Calculated properties

wurtzite aluminum nitride, zinc-hydrogen pair (Zn_Al–H_i), charge -1, spin 1/2, about Cs symmetry, nucleus: N with 4 Al at 1.88 to 1.91 Å, 2.33 Å from the atom with the most spin
functional: PBEsol on HSE06 geometries
remark: this charge is never the stable one
a_iso(¹⁴N): 7.46 MHz
¹⁴N dipolar HFCC A_dip (A∥ = A_iso + 2A_dip): 2.83 MHz
quadrupolar coupling constant CQ for nitrogen-14: -0.08 MHz
Voronoi spin population of the atom: 0.054 electrons

BN (space group F-43m), Zn on B's site, charge +1, spin 1, about C3v symmetry, nucleus: N with 3 B at 1.52 to 1.54 Å and 1 Zn at 1.83 Å, with the most spin, mean of 3 alike
functional: DFT-HSE06
a_iso(¹⁴N): 6.01 MHz
¹⁴N dipolar HFCC A_dip (A∥ = A_iso + 2A_dip): 8.28 MHz
quadrupolar coupling constant CQ for nitrogen-14: 1.14 MHz
asymmetry parameter η: 0.39
Voronoi spin population of the atom: 0.301 electrons
s-orbital spin population in the atom's PAW sphere: 0.009 electrons